(0 1 0) M'-YTaO4 surface, d_slab = 10.8 Å by GGA-PBEsol → mean nearest-neighbour (NN) spacing 1.958 Å, film thickness measured between the outermost atomic centers 9.990 Å, shortest nearest-neighbor distance 1.845 Å
(0 1 0) monoclinic LaYSc2O6 surface (Cm, #8), d_slab = 5.1 Å by LDA → mean nearest-neighbour (NN) spacing 2.021 Å, film thickness measured between the outermost atomic centers 4.013 Å, shortest nearest-neighbor distance 1.842 Å
(1 1 1) vacancy-ordered double perovskite Rb2PdCl6 surface (Fm-3m, #225), d_slab = 11.4 Å by GGA-PBEsol → mean nearest-neighbour (NN) spacing 2.561 Å, film thickness measured between the outermost atomic centers 8.388 Å, shortest nearest-neighbor distance 2.316 Å
tetrataenite (NiFe), (1 1 0) surface plane, d_slab = 10.7 Å by GGA-PBE → mean nearest-neighbour (NN) spacing 2.490 Å, film thickness measured between the outermost atomic centers 8.873 Å, shortest nearest-neighbor distance 2.468 Å
(0 1 0) orthorhombic NbW2Mo2 surface (Fmmm, #69), d_slab = 4.5 Å by GGA-PBEsol → mean nearest-neighbour (NN) spacing 2.559 Å, film thickness measured between the outermost atomic centers 2.398 Å, shortest nearest-neighbor distance 2.486 Å
(0 0 1) rutile-type SiO2 surface, d_slab = 5.4 Å by GGA-PBE → mean nearest-neighbour (NN) spacing 1.682 Å, shortest nearest-neighbor distance 1.682 Å
(0 0 1) monoclinic Cd2P3I surface (C2/c, #15), d_slab = 3.7 Å by r²SCAN → mean nearest-neighbour (NN) spacing 2.432 Å, film thickness measured between the outermost atomic centers 2.273 Å, shortest nearest-neighbor distance 2.181 Å
(1 0 1) tetragonal TlInSe2 surface (I4/mcm, #140), d_slab = 7.6 Å by LDA → mean nearest-neighbour (NN) spacing 2.662 Å, film thickness measured between the outermost atomic centers 5.926 Å, shortest nearest-neighbor distance 2.418 Å
(11-20) rhombohedral Li2SbNbO6 surface (R-3, #148), d_slab = 5.1 Å by GGA-PBEsol → mean nearest-neighbour (NN) spacing 1.905 Å, film thickness measured between the outermost atomic centers 4.754 Å, shortest nearest-neighbor distance 1.767 Å
LiCd, (111) film, thickness of about 8 Å, with substitution of the outermost Cd by Zn by GGA-PBEsol → mean nearest-neighbour (NN) spacing 2.708 Å
(10-10) rhombohedral PdNi surface (R-3m, #166), d_slab = 3.8 Å by LDA → mean nearest-neighbour (NN) spacing 2.424 Å, film thickness measured between the outermost atomic centers 2.735 Å, shortest nearest-neighbor distance 2.308 Å
NbMn (R-3m), (10-10) surface, 3.5 Å film by GGA-PBE (remark: doubtful) → mean nearest-neighbour (NN) spacing 2.235 Å, film thickness measured between the outermost atomic centers 2.123 Å, shortest nearest-neighbor distance 2.015 Å